Simulation summary

clean (110) surface of tungsten, reaction C11H26NSi* + H2 → C11H27NSi + H* at a full inhibitor layer of (dimethylamino)dimethyl(octyl)silane (bound by SiMe2(nOct)(NMe2) → SiC11H26N* + CH3*; 1.3 per nm²), 1.48 nm² cell by RPBE//r²SCAN+rVV10 (remark: r2SCAN+rVV10 missed its lab check on layers' densities and losses; the reference surface relaxed to a lower form) → reaction energy (from the separated reactants to the adsorbed products) 0.18 eV, reaction energy (from the separated reactants to the separated products) -1.30 eV, desorption energy of the gaseous product -1.48 eV
clean (0001) surface of ruthenium, dicobalt hexacarbonyl tert-butylacetylene adsorbed on a full inhibitor layer of aniline (bound by aniline → C6H6N* + ½ H2; 1.9 per nm²), less one molecule per cell,, 1.57 nm² cell by rev-vdW-DF2//r²SCAN+rVV10 (remark: not checked against measurements) → molecular adsorption energy (negative if bound) -6.54 eV
bare Cu(111), reaction Rh(acac)3 → C15H20O6Rh* + H* (by C-H scission; Rh(acac)3 = tris(acetylacetonato)rhodium), 1.48 nm² cell, gas at 10 Pa by transition-state theory on optB88-vdW//r²SCAN+rVV10 (remark: r2SCAN+rVV10 missed its lab check on sticking probabilities; a lower, reacted state exists; assumes that the H is carried off) → log10 of the net rate per site in s⁻¹, ignoring competing reactions (150 °C) -4.1, log10 of the net rate per site in s⁻¹, ignoring competing reactions (250 °C) -3.9, log10 of the net rate per site in s⁻¹, ignoring competing reactions (350 °C) -3.8, log10 of the net rate per site in s⁻¹, ignoring competing reactions (450 °C) -3.7
bare TiN(100) surface, reaction [C6H13S]* + Mo(CO)6 → [C6H13S]Mo(CO)5* + CO at a full inhibitor layer of hexanethiol (bound by HexSH → C6H13S* + ½ H2; 5.6 per nm²), 1.78 nm² cell by rev-vdW-DF2//r²SCAN+rVV10 (remark: not checked against measurements; from a constrained structure, not a true saddle) → transition-state energy (relative to the separated reactants) 5.93 eV
amorphous Al2O3 with 7.2 OH per nm², reaction O-H* + GaCl3 → O-GaCl2* + HCl at a full inhibitor layer of (dimethylamino)trimethylsilane (bound by SiMe3(NMe2) + H* → SiC3H9* + C2H7N; 2.7 per nm²), 1.11 nm² cell, gas at 10 Pa by transition-state theory on optB88-vdW//r²SCAN+rVV10 (remark: not checked against measurements; one patch of a glass that a learned potential made; the slab has a lower form; with estimated vibrations) → log10 of the reverse rate constant in s⁻¹ (250 °C) 8.5, Arrhenius activation energy of desorption of the gaseous product (250 °C) 0.30 eV, log10 of the rate constant of desorption of the gaseous product in s⁻¹ (250 °C) 12.0
wurtzite CoO(0001) with 5.7 bridging OH per nm² (a model of cobalt's native oxide), reaction RuCpEt(CO)2 → Ru(C5H5)(CO)2* + Et* (RuCpEt(CO)2 = dicarbonyl(cyclopentadienyl)(ethyl)ruthenium), 1.40 nm² cell by rev-vdW-DF2//r²SCAN+rVV10 (remark: not checked against measurements; this method nearly closes the oxide's gap) → reaction energy (from the separated reactants to the adsorbed products) 0.17 eV
amorphous HfO2 with 6.7 OH per nm², reaction [C4H9S]* + ZrCp(NMe2)3 → NMe2* + [C4H9S]Zr(C5H5)(NMe2)2 (ZrCp(NMe2)3 = (cyclopentadienyl)tris(dimethylamido)zirconium) at a full inhibitor layer of butanethiol (bound by BuSH + OH* → C4H9S* + H2O; 3.3 per nm²), 1.19 nm² cell, gas at 10 Pa by transition-state theory on HSE06-D3(BJ)//r²SCAN+rVV10 (remark: not checked against measurements; from a constrained structure, not a true saddle; one patch of a glass that a learned potential made; with estimated vibrations) → Arrhenius activation energy of the reaction from the adsorbed state (250 °C) 1.38 eV, log10 of the rate constant of the reaction from the adsorbed state in s⁻¹ (250 °C) -3.6, log10 of the reverse rate constant in s⁻¹ (250 °C) 3.0, log10 of the reaction probability per collision (250 °C) -15.7
amorphous WO3 with 4.1 OH per nm² (a model of tungsten's native oxide), carrying the product of O-H* + Ru(EtCp)(dmpd) → O-Ru(EtCp)* + Hdmpd, reaction Ru(EtCp)* + H2 → RuH* + EtCpH, 1.46 nm² cell by r²SCAN+rVV10 (remark: not checked against measurements; a structure isn't fully relaxed; one patch of a glass that a learned potential made; the precursor's own reaction is doubtful) → reaction energy (from the separated reactants to the separated products) 3.63 eV, desorption energy of the gaseous product 3.64 eV
a-SiO2 with a surface OH coverage of 4.1 per nm², trimethylgallium adsorbed on a full inhibitor layer of (dimethylamino)trimethylsilane (bound by SiMe3(NMe2) + H* → SiC3H9* + C2H7N; 2.8 per nm²), less one molecule per cell,, 1.45 nm² cell by transition-state theory on optB88-vdW//r²SCAN+rVV10 (remark: not checked against measurements; one patch of a glass that a learned potential made; the slab has a lower form; with estimated vibrations) → log10 of the rate constant of molecular desorption in s⁻¹ (150 °C) 11.2, log10 of the rate constant of molecular desorption in s⁻¹ (250 °C) 12.8
Si(100)-(2×1), with one NH2 and one H on each dimer, and every NH2 on the same side of the row, tetrakis(dimethylamido)hafnium adsorbed on a full inhibitor layer of butanethiol (bound by BuSH + NH2* → C4H9S* + NH3; 3.4 per nm²), 1.18 nm² cell by r²SCAN+rVV10 → shortest distance from the molecule's H to an inhibitor's H 2.00 Å, height of the precursor's Hf above the undisturbed layer's top heavy atom 2.8 Å
model ruthenium native oxide, disordered RuO2 on Ru(0001), OH density 3.8 per nm², H2O adsorbed on a full inhibitor layer of acetylacetone (enol) (bound by Hacac + OH* → C5H7O2* + H2O; 2.5 per nm²), 1.57 nm² cell by r²SCAN+rVV10 (remark: this method missed its lab check on layers' densities and losses; one patch of a glass that a learned potential made) → molecular adsorption energy (negative if bound) -1.24 eV
4H-SiC(0001), with one H on each top Si atom, tricarbonyl(trimethylenemethane)ruthenium adsorbed, 0.98 nm² cell by r²SCAN+rVV10 (remark: on the hexagonally stacked one of this polytype's two terraces) → change in the cell's dipole moment on adsorption (positive if its positive end points outward) 0.06 e Å, zero-point correction to the adsorption energy 0.01 eV, harmonic entropy of adsorption (250 °C, 1 bar) -168 J/(mol K)
clean distorted cubic-phase TaN(100), reaction RuCpEt(CO)2 → C9H9O2Ru* + H* (by C-H scission, with the H going to the surface's N; RuCpEt(CO)2 = dicarbonyl(cyclopentadienyl)(ethyl)ruthenium), 1.54 nm² cell by r²SCAN+rVV10 (remark: this method missed its lab check on barriers; a structure isn't fully relaxed; the ideal slab's distortion is peculiar to this cell) → activation barrier (from the adsorbed state) 1.50 eV, transition-state energy (relative to the separated reactants) -1.48 eV
(2×1) O adlayer at half-monolayer coverage in the threefold hollows of W(110), against amorphous HfO2 with an OH density of 6.7 nm⁻², initial uptake of MoO2Cl2 with no inhibitor, precursor at 10 Pa by transition-state theory on optB88-vdW//r²SCAN+rVV10 (no better than guessing on published processes) (remark: r2SCAN+rVV10 missed its lab check on sticking probabilities; first steps on ideal surfaces, not a film's selectivity; one patch of a glass that a learned potential made; the limits are for a further step that takes 1 s or no time; this approach missed its lab check on selectivity) → lower limit of log10 of the uptake rate on O-covered W over that on HfO2 (400 °C) -1.2, lower limit of log10 of the uptake rate on O-covered W over that on HfO2 (550 °C) -4.1, upper limit of log10 of the uptake rate on O-covered W over that on HfO2 (400 °C) 0.0, upper limit of log10 of the uptake rate on O-covered W over that on HfO2 (550 °C) 0.1
a-MoO3 surface (4.1 OH nm⁻²) representing the native oxide of molybdenum, reaction O-H* + MoCl5 → O-MoCl4* + HCl at a full inhibitor layer of bis(dimethylamino)dimethylsilane (bound by SiMe2(NMe2)2 + H* → SiC4H12N* + C2H7N; 2.0 per nm²), less one molecule per cell,, 1.46 nm² cell by r²SCAN+rVV10 (remark: one patch of a glass that a learned potential made; the reference layer relaxed to a lower form) → Bader charge of the reacting H atom at the transition state 0.40 e, Bader charge of the reacting Mo atom at the transition state 2.21 e, Bader charge of the reacting Cl atom at the transition state -0.41 e
hydroxylated wurtzite ZnO(0001), with 5.6 bridging OH per nm², reaction Hf(NMe2)4 → Hf(NMe2)3* + NMe2* (Hf(NMe2)4 = tetrakis(dimethylamido)hafnium) at a full inhibitor layer of aniline (bound by aniline + OH* → C6H6N* + H2O; 4.9 per nm²), 1.44 nm² cell by r²SCAN+rVV10 (remark: not checked against measurements; from a constrained structure, not a true saddle; the polar slab has an unscreened field) → transition-state energy (relative to the separated reactants) 7.10 eV, activation barrier (from the adsorbed state) 7.80 eV, shift of the transition-state energy by the inhibitor (inhibited less uninhibited surface, each at its best site) 10.12 eV
hydroxylated hexagonal La2O3(0001), with 10.0 OH per nm², reaction [C6H6N]* + HfCl4 → Cl* + [C6H6N]HfCl3 at a full inhibitor layer of aniline (bound by aniline + OH* → C6H6N* + H2O; 3.3 per nm²), 1.20 nm² cell by rev-vdW-DF2//r²SCAN+rVV10 (remark: not checked against measurements; in the adsorbed product the ligand only bridges to the surface; other bonds change too; the slab has a lower form; the surface has many forms, and lower ones may exist) → reaction energy (from the separated reactants to the adsorbed products) -1.01 eV
clean (110) surface of molybdenum, diethylzinc adsorbed on a full inhibitor layer of butanethiol (bound by BuSH → C4H9S* + ½ H2; 5.9 per nm²), less one molecule per cell,, 1.54 nm² cell, gas at 10 Pa by transition-state theory on optB88-vdW//r²SCAN+rVV10 (remark: not checked against measurements; with estimated vibrations) → log10 of the equilibrium fractional coverage by the intact molecule, ignoring reactions (250 °C) -8.5
a-Ta2O5 (4.7 OH/nm²) bearing O-Ru(EtCp)* formed by O-H* + Ru(EtCp)(dmpd) → O-Ru(EtCp)* + Hdmpd, reaction Ru(EtCp)* + H2 → RuH* + EtCpH, 1.27 nm² cell by ωB97M-V//r²SCAN+rVV10 (remark: not checked against measurements; from a constrained structure, not a true saddle; one patch of a glass that a learned potential made; the precursor's own reaction is doubtful; the slab has a lower form) → transition-state energy (relative to the separated reactants) 0.35 eV
bare Rh(111), inhibitor layer of (dimethylamino)trimethylsilane (bound by SiMe3(NMe2) → SiC5H14N* + ½ H2), 0.99 nm² cell by optB88-vdW//r²SCAN+rVV10 (remark: r2SCAN+rVV10 missed its lab check on layers' densities and losses; its electronic state is in doubt) → reaction energy per added molecule (from 0 to 1 per nm²) -1.05 eV
clean (0001) surface of cobalt, (1,3-cyclohexadiene)(p-cymene)ruthenium adsorbed, 1.47 nm² cell by rev-vdW-DF2//r²SCAN+rVV10 (remark: this method missed its lab check on desorption; a lower, reacted state exists) → molecular adsorption energy (negative if bound) -1.15 eV
amorphous Si2N2O with 1.7 NH2, 3.4 OH and 3.4 NH per nm², reaction O-H* + Hf(OtBu)4 → O-Hf(OtBu)3* + tBuOH (Hf(OtBu)4 = tetrakis(tert-butoxo)hafnium), 1.18 nm² cell, gas at 10 Pa by transition-state theory on ωB97M-V//r²SCAN+rVV10 (remark: r2SCAN+rVV10 missed its lab check on sticking probabilities; a lower, reacted state exists; crowded by its periodic images; its edge-sharing tetrahedra may be unusually reactive; one patch of a glass that a learned potential made; the slab has a lower form) → log10 of the net rate per site in s⁻¹, ignoring competing reactions (150 °C) 4.1, log10 of the net rate per site in s⁻¹, ignoring competing reactions (250 °C) 3.9, log10 of the net rate per site in s⁻¹, ignoring competing reactions (350 °C) 2.7, log10 of the net rate per site in s⁻¹, ignoring competing reactions (450 °C) 1.5
GaN(0001) surface terminated by OH on three quarters of the top Ga and by H2O on the remaining quarter, reaction O-H* + MoCl5 → O-MoCl4* + HCl, 1.05 nm² cell by HSE06-D3(BJ)//r²SCAN+rVV10 (remark: not checked against measurements; other bonds change too; the polar slab has an unscreened field; the slab has a lower form) → reaction energy (from the separated reactants to the adsorbed products) -1.44 eV, reaction energy (from the separated reactants to the separated products) -1.14 eV, desorption energy of the gaseous product 0.30 eV
clean (111) surface of platinum, reaction [C4H9O3P]H* + MoO2Cl2 → [C4H9O3P]MoO2Cl* + HCl at a full inhibitor layer of butylphosphonic acid (bound by BuPO3H2 → PC4H10O3* + ½ H2; 4.8 per nm²), 1.67 nm² cell by rev-vdW-DF2//r²SCAN+rVV10 (remark: not checked against measurements) → transition-state energy (relative to the separated reactants) 0.34 eV, activation barrier (from the adsorbed state) 0.90 eV
Si0.5Ge0.5(100) with Si–Ge dimers each carrying OH on the Si and H on the Ge, the OH alternating sides along the row, MoF6 adsorbed, 1.22 nm² cell by optB88-vdW//r²SCAN+rVV10 (remark: not checked against measurements; an electron probably moves on adsorption; one random arrangement of the alloy) → molecular adsorption energy (negative if bound) -1.11 eV